First-principles data

r2SCAN gives Pd6Bi2P in Fm-3m a shear modulus of 18.9 GPa, a Young's modulus of 54.2 GPa, a Poisson ratio of 0.43, a density of 11.3 g/cm³, a hydrostatic bulk modulus of 134 GPa and a universal anisotropy index of 0.36.
r2SCAN predicts that In<sub>5</sub>Pt<sub>2</sub>Mg<sub>4</sub> in P2/m, No. 10 has a shear modulus of 24.1 GPa, a Young's modulus of 63.5 GPa, a Poisson ratio of 0.32, a density of 7.63 g/cm³, a hydrostatic bulk modulus of 55.8 GPa and a universal anisotropy index of 0.60.